Computed values

We ran PBEsol on a Bi2SnHg(110) slab in Fm-3m, no. 225 (d_slab = 10.8 Å) and found that its work function φ is 4.25 eV.